Computed values

hybrid DFT (HSE06) predicts that C on O's site in amorphous Si2N2O (mean over sites) (remark: this method failed its lab check in oxides; a learned potential made the glass) has a defect U_eff, charge state +1 of 0.90 eV, a defect U_eff, charge state 0 of 0.67 eV and a defect U_eff, charge state -1 of 0.89 eV. hybrid DFT (HSE06) predicts that H_O in a-O₀.₇₁₄₃Ta₀.₂₈₅₇ (avg. over sites) (remark: this method failed its lab check; a learned potential made the glass) has a defect U_eff, charge state 0 of 0.21 eV. hybrid DFT (HSE06) gives Ru_In in a-O₀.₆In₀.₄ (avg. over sites) (remark: this method failed its lab check; a learned potential made the glass; only 3 of 6 sites gave a value) a defect U_eff, charge state 0 of 0.61 eV. hybrid DFT (HSE06) gives Ag_Al in a-O₀.₆₃₆₄Zr₀.₁₈₁₈Al₀.₁₈₁₈ (avg. over sites) (remark: this method failed its lab check; a learned potential made the glass) a defect U_eff, charge state -1 of 0.48 eV. hybrid DFT (HSE06) gives S_O in a-O₀.₆₆₆₇Te₀.₃₃₃₃ (avg. over sites) (remark: this method failed its lab check; a learned potential made the glass) a defect U_eff, charge state +1 of -1.26 eV and a defect U_eff, charge state 0 of 2.45 eV. hybrid DFT (HSE06) gives O_N in a-Al₀.₄₂₈₆O₀.₄₂₈₆N₀.₁₄₂₉ (avg. over sites) (remark: this method failed its lab check in oxides; a learned potential made the glass; only 1 of 6 sites gave a value) a defect U_eff, charge state 0 of -0.33 eV. hybrid DFT (HSE06) predicts that V_O in a-O₀.₄₅₄₅Si₀.₃₆₃₆N₀.₁₈₁₈ (avg. over sites) (remark: this method failed its lab check in oxides; a learned potential made the glass; HSE06 spreads holes too much in silica; only 3 of 6 sites gave a value) has a defect U_eff, charge state 0 of 4.84 eV. hybrid DFT (HSE06) gives V_Al in a-O₀.₆La₀.₂Al₀.₂ (avg. over sites) (remark: this method failed its lab check; a learned potential made the glass) a defect U_eff, charge state -2 of -0.97 eV. hybrid DFT (HSE06) predicts that H_O in a-O₀.₇₁₄₃Nb₀.₂₈₅₇ (avg. over sites) (remark: this method failed its lab check; a learned potential made the glass; only 3 of 6 sites gave a value) has a defect U_eff, charge state 0 of 0.11 eV. hybrid DFT (HSE06) predicts that V_Al in a-O₀.₆Al₀.₄ (avg. over sites) (remark: this method failed its lab check; a learned potential made the glass) has a defect U_eff, charge state -2 of 0.14 eV. hybrid DFT (HSE06) predicts that Br_N in a-Si–N (42.9 at.% Si and 57.1 at.% N) (avg. over sites) (remark: this method failed its lab check in oxides; a learned potential made the glass; only 1 of 6 sites gave a value) has a defect U_eff, charge state +1 of -1.78 eV. hybrid DFT (HSE06) gives Cu_Si in a-O₀.₆₃₆₄La₀.₁₈₁₈Si₀.₁₈₁₈ (avg. over sites) (remark: this method failed its lab check; a learned potential made the glass) a defect U_eff, charge state -2 of 1.77 eV. hybrid DFT (HSE06) gives As_W in a-O₀.₇₅W₀.₂₅ (avg. over sites) (remark: this method failed its lab check; a learned potential made the glass) a defect U_eff, charge state -2 of -1.50 eV. hybrid DFT (HSE06) gives C on O's site in amorphous ZnSnO3 (mean over sites) (remark: this method failed its lab check; a learned potential made the glass; only 2 of 6 sites gave a value) a defect U_eff, charge state +1 of -0.50 eV. hybrid DFT (HSE06) gives Mo_Si in a-O₀.₆₆₆₇Si₀.₃₃₃₃ (avg. over sites) (remark: this method failed its lab check; a learned potential made the glass; HSE06 spreads holes too much in silica) a defect U_eff, charge state +1 of 1.94 eV and a defect U_eff, charge state 0 of 2.50 eV. hybrid DFT (HSE06) predicts that a vanadium substitutional on Zr in a-O₀.₆₆₆₇Zr₀.₃₃₃₃ (avg. over sites) (remark: this method failed its lab check; a learned potential made the glass) has a defect U_eff, charge state 0 of 0.90 eV and a defect U_eff, charge state -1 of 1.56 eV.